First-principles data

1. RhSbSe (P213): DFT (r2SCAN) Frohlich mass (hole) 0.37 m_e, Frohlich mass (electron) 2.6 m_e